Simulation summary

| crystal | symmetry | system | theory | remark | result |
|---|---|---|---|---|---|
| reaction HCOOH* + O* → HCOO* + OH* on the Mo(111) surface | - | - | harmonic transition-state theory on RPBE//rev-vdW-DF2 | - | log10 of the forward rate constant in site⁻¹ s⁻¹ at 200 °C and unit coverages 13.0; log10 of the forward rate constant in site⁻¹ s⁻¹ at 300 °C and unit coverages 13.1; log10 of the forward rate constant in site⁻¹ s⁻¹ at 400 °C and unit coverages 13.1; log₁₀(k_−1/s⁻¹), reverse step, per site with θ = 1 for each reacting adsorbate, T = 300 °C 6.9 |
| gaseous Mn(O2CH) | - | name: (formato)manganese | ωB97M-V//ωB97X-D3(BJ) | not checked against measurements | vertical IE 7.43 eV; first adiabatic ionization energy 7.21 eV; vertical EA 0.90 eV; adiabatic EA 1.03 eV; vertical detachment energy of the anion 1.39 eV |
| Si (001) (2×1 phase, H-capped elsewhere) | - | band of the Ge-H stretch of GeH bonded to three Si (one mode per cell) at the reacting site before the step I* + H* → HI(g) (at facing atoms of two dimer rows (Si-I and Ge-H)), 2.4 nm² cell | DFT (PBEsol) | - | average length of the stretching bonds 1.544 angstrom |
| (2×1)-reconstructed Si0.5Ge0.5(100) with each dimer atom capped by one H | - | reaction Ge2H6 → GeH3* + GeH3* (opening one of the surface's Si-Ge bonds), 1.22 nm² cell | r²SCAN+rVV10 | not checked against measurements; one random arrangement of the alloy | ΔE_rxn (separated reactants → adsorbed products) 1.19 eV |
| CCNC/CoAl(110) with mixed Al/Co termination | - | - | optB88-vdW//rev-vdW-DF2 | the same calculation in rev-vdW-DF2 missed its lab check | energy of formation from CH4(g), NH3(g) and H2(g) 5.66 eV |
| clean GaAs(001)-β2(2×4) | - | neutral Si atom on Ga's site, 2.55 nm² cell | RPBE//r²SCAN+rVV10 | r2SCAN+rVV10 missed its lab check; the reference has a trapped carrier, so it depends on that one's depth | segregation energy from the sixth atomic layer to the second atomic layer (a fourfold site) (negative if favourable) -0.20 eV; segregation energy from the sixth atomic layer to the second atomic layer (a threefold site) (negative if favourable) 0.00 eV |
| Si dangling bond with two Ge back bonds and one Si back bond near the interface between a HfO2/SiO2 stack and Si0.75Ge0.25(001) strained to the Si lattice constant | - | 0.6 Å into the Si0.75Ge0.25 from interface 4, the lower (001) face of Si0.75Ge0.25 against SiO2, total charge +1, reaction: Si-H → bare Si + H in a nearby bond | hybrid DFT (HSE06) | one path at one site in one model; this method missed its lab check | energy of the transition state relative to the neutral passivated site alone and a hole at the valence edge of Si0.75Ge0.25 2.58 eV; energy of the final state relative to the neutral passivated site alone and a hole at the valence edge of Si0.75Ge0.25 1.85 eV |
| an isolated pair of neutral Ba and Hg atoms | - | lowest electronic state found, spin-unrestricted | scalar-relativistic r²SCAN | - | expectation value of the total spin-squared operator S² at r = 0.9 Å 2.01; expectation value of the total spin-squared operator S² at r = 1 Å 2.02; expectation value of the total spin-squared operator S² at r = 1.1 Å 2.02; expectation value of the total spin-squared operator S² at r = 1.2 Å 2.02; expectation value of the total spin-squared operator S² at r = 1.3 Å 2.02; expectation value of the total spin-squared operator S² at r = 1.4 Å 2.02 |
| atomic Cl adsorbed on zinc-blende ZnS(110), with one H2S for each top Zn, a third of them split into SH and H | - | coverage 0.82 per nm² | RPBE-D3//r²SCAN+rVV10 | not checked against measurements; the surface is metastable, as it has a lower form; at best metastable, as a reacted form is lower in r2SCAN+rVV10 | E_ad (negative values indicate attraction to the surface) -1.26 eV; ΔE_ads relative to ½ Cl2(g) 0.04 eV |
| ferroelectric orthorhombic O2Zr | - | P_O center, on the 4a site with 3 Zr + 1 O neighbours at a mean 2.23 Å, with the pure elements as reservoirs | rev-vdW-DF2 with HSE06 band edges | not checked against measurements | defect formation enthalpy with the Fermi energy at midgap 7.48 eV; q minimizing the formation energy E_f(q) at E_F = E_g/2 above the VBM 1 e |
| 4H-SiC | P63mc | vacancy of C next to a vacancy of Si, 4H polytype, charge +1, spin 3/2, on the hexagonal site of C and the hexagonal site of Si, about C3v symmetry, nucleus: Si with 4 C at 1.88 to 1.89 Å, 4.61 Å from the atom with the most spin, mean of 3 alike | DD-PBE0 on HSE06 geometries | a state with opposed spins is lower; not HSE06's ground state | atomic spin population (Voronoi partitioning) 0.007 electrons |
| tetragonal GeO2 | - | V_Ge center, charge -3, spin 1/2, about C1 symmetry, nucleus: O with 3 Ge at 1.87 to 1.91 Å, 2.67 Å from the atom with the most spin | r²SCAN on HSE06 geometries | - | ¹⁷O quadrupole coupling constant 7.33 MHz; atomic spin population (Voronoi partitioning) 0.020 electrons |